{"compound": "Mn3Fe3P4O16", "space_group": "P21", "method": "r2SCAN+U", "magnetisation [T]": 0.038}